1. CaPtSb in Pnma: r2SCAN+rVV10 B_0 95 GPa
2. triclinic S7 Se1 in P-1: r2SCAN+rVV10 cell volume per atom 26.4 Å^3/atom
3. tetragonal Fe2Pt intermetallic in I4_1/amd, (114) slab: DFT-r2SCAN surface energy γ 2.08 J/m²
4. BaCaMgAs2 in Cmc21: r2SCAN+rVV10 cell volume per atom 27.9 Å^3/atom
5. monoclinic As2 Cu1 O6 in C2/m: r2SCAN+U+rVV10 cell volume per atom 9.8 Å^3/atom
6. monoclinic Ca1 Cu1 K1 Mg2 O12 V3 in C2/c: r2SCAN+U cell volume per atom 12.9 Å^3/atom
7. Bi12TiO20 in I23: r2SCAN, Reuss's bound at 300 K Reuss bulk modulus K_R at 300 K (r2SCAN) 57.1 GPa
8. tetragonal Ag2 Cd1 Ge1 Te4 in I-4: DFT-r2SCAN formation energy -0.22 eV/atom
9. PrOs2 in Fd-3m: DFT-r2SCAN formation energy -0.04 eV/atom
10. tetragonal MnRh4 intermetallic in I4/m: DFT-r2SCAN (remark: the crystal is unstable) energy required to release solid manganese 0.66 eV per Mn atom
11. tetragonal Cd1 Ge1 Rb2 Te4 in I-42m: AFQMC on cohesion (against r2SCAN+rVV10) auxiliary-field quantum Monte Carlo correction to the cohesive energy -0.13 eV/atom
12. cubic MgRh2Sn intermetallic in Fm-3m, (111) slab: DFT-r2SCAN surface energy γ 1.61 J/m²
13. La2In in P63/mmc, no spin: DFT-r2SCAN formation energy -0.48 eV/atom
14. tetragonal Ge1 P4 Sn1 Zn2 in I-4: DFT-r2SCAN cell volume per atom 21.2 Å^3/atom
15. MnFe5Co6 in Immm: DFT-r2SCAN formation energy -0.23 eV/atom
16. cubic FeRh3Al4 intermetallic in Im-3m: DFT-r2SCAN (remark: the magnetic order is undecided) max. atomic moment 0.71 μ_B, μ_0M_s 0.00 T, abs((N_↑ − N_↓)/(N_↑ + N_↓)) at E_F 0.00 %, E(lowest non-FM order) − E(FM) -4 meV per magnetic atom
17. trigonal sodium lanthanum magnesium hydride (NaLaMgH6) in P3: DFT-r2SCAN cell volume per atom 11.1 Å^3/atom
18. Fe2Co3 in I4/mmm: OFR2 cell volume per atom 11.0 Å^3/atom
19. monoclinic Ba3Cr2O8 (barium chromate(V)) in C2: G0W0@HSE06 G0W0/HSE06 lowest spin-allowed direct bandgap 2.79 eV, splitting between majority- and minority-spin conduction band edges in HSE06-based G0W0 0.59 eV, E_g (G0W0/HSE06) 2.79 eV, VBM exchange splitting ΔE_ex (G₀W₀/HSE06) 2.32 eV
20. orthorhombic LaAg2Bi2 intermetallic in Cmcm: r2SCAN+rVV10 modulus of rigidity (G) 29 GPa, modulus of elasticity 76 GPa
21. trigonal Fe2Ga3 intermetallic in P-3m1, double counting: fixed, kelvin: 600: r2SCAN+DMFT at 600 K with a fixed double counting, paramagnetic E_g (DMFT, paramagnetic) 0.0 eV, largest long-lived local moment of the paramagnet along a single axis from dynamical mean-field theory 1.30 μ_B
22. hexagonal cesium tantalum telluride (CsTaTe3) in P6_3/mmc: r2SCAN+rVV10 modulus of rigidity (G) 12 GPa, modulus of elasticity 30 GPa
23. tetragonal Cd5 Se1 Te4 in I-4: r2SCAN+rVV10 modulus of rigidity (G) 14 GPa, modulus of elasticity 37 GPa
24. triclinic MnGa2 intermetallic in P-1: DFT-r2SCAN formation energy -0.10 eV/atom
25. monoclinic lead sulfide (PbS3) in P2_1/m: r2SCAN+rVV10 cell volume per atom 25.4 Å^3/atom
26. popovite (Cu5O2(AsO4)2): DFT-r2SCAN ρ 5.32 g/cc, E_compound − E_competing phases 15 meV/atom, cohesive energy 4.14 eV/atom
27. orthorhombic ZrCr2 intermetallic in Cmcm: DFT-r2SCAN formation energy 0.13 eV/atom
28. orthorhombic Y5Sn2Bi2 intermetallic in Cmce: r2SCAN+rVV10 ρ 7.00 g/cc, E_compound − E_competing phases 8 meV/atom, cohesive energy 4.74 eV/atom, density of states at the Fermi energy 0.59 per eV per atom
29. monoclinic Li2MgGeO4 (lithium magnesium germanate) in Pc: DFT-r2SCAN cell volume per atom 10.8 Å^3/atom
30. monoclinic As1 Cu3 S2 Se2 in C2: DFT-HSE06 computed energy band gap 0.25 eV
31. tetragonal Ag1 In1 Se4 Si1 in I-4: GW (G0W0@r2SCAN) computed energy band gap 2.54 eV
32. LaFeC2 in Amm2: DFT-r2SCAN magnetic moment 0.00 μB per atom